Calculations on a sheet of ZrReSe4 (C2/m, monoclinic) (2 layers thick) with rVV10 yield a work function of 5.46 eV.
Calculations on an Ag-on-Hg substitution in Cd5HgS4Se2 (P3m1, trigonal) (1/4 substitution) with r²SCAN yield a lattice constant a of 4.212 Å, a lattice constant c of 20.67 Å, a mean distance from the doped site to its 4 nearest neighbours of 2.550 Å and a change in volume per atom of -0.588 %.
Calculations on a neutral Sc-site vacancy in Sc2CoSi2 (P4/mbm, tetragonal) (30 atoms/cell) with HSE yield a density of states within about 0.4 eV of the Fermi level of 0.445 states/eV per atom.
With BEEF-vdW, we obtain for Sr substituting for Ca in Ca6Sn2NS (Fm-3m) (1 in 18) a density of states within about 0.4 eV of the Fermi level of 0.515 states/eV per atom.
Calculations on the (100) surface plane of W2RuSe4 (P-1, triclinic) (13.1 Å thick film) with HSE yield a calculated smallest direct gap of 1.259 eV.
Calculations on the (010) surface plane of TiRh2 (Cmmm, orthorhombic) (11.8 Å thick film) with r²SCAN+SOC yield a density of states within about 0.2 eV of the Fermi level of 0.820 states/eV per atom.
Calculations on the (0001) surface plane of Pd3In (P6_3/mmc, hexagonal) (15.9 Å thick film) with HISS (remark: doubtful) yield a density of states within about 0.2 eV of the Fermi level of 0.243 states/eV per atom.
Calculations on a neutral Ta-site vacancy (site 2 of 2) in Ta4VN5 (P-6m2, hexagonal) (40-atom cell, μ_i = μ_i(pure element)) with r²SCAN yield a formation energy of 3.77 eV.
Calculations on a neutral H interstitial defect in Y3Pd2 (R-3, rhombohedral) (supercell size: 30 atoms, chemical potential limit: Y-rich) with r²SCAN+D3(BJ)-ATM yield a formation energy of -0.95 eV.
With r²SCAN, we obtain for a N-on-O substitution (site 2 of 2) in Ca5CoO6 (C2/m, monoclinic) (1/18 substitution) a net spin moment of the cell of 10 μB and a largest spin moment on one atom of 2.668 μB.
With r²SCAN, we obtain for a Ge-on-In substitution (next to 3 Cu and 7 Ni) in Ni5Cu3In4 (P2/m, monoclinic) (1/8 substitution) a density of states within about 0.4 eV of the Fermi level of 0.486 states/eV per atom.
Calculations on Au6In2Sn (C2/m, monoclinic) with r²SCAN yield a volume of 19.9 Å³/atom.